{"formula": "amorphous InGaZnO4 of low density (5.53 g/cm³)", "case": "H atom (neighbours Zn at 1.79 Å (which has 5 O), Zn at 1.82 Å (3 O); nearest O at 2.31 and 2.51 Å) at interstitial H (charge 0; as H on metal; nearest metals Zn at 1.8 Å, Zn at 1.8 Å, Zn at 2.8 Å, Ga at 3.1 Å and Ga at 3.1 Å)", "xc": "r²SCAN", "remark": "a learned potential made the glass; the structure isn't a minimum in HSE06; this form is never the stable one in HSE06", "spin-up minus spin-down s-electron count in the atomic PAW sphere [electrons]": 0.179}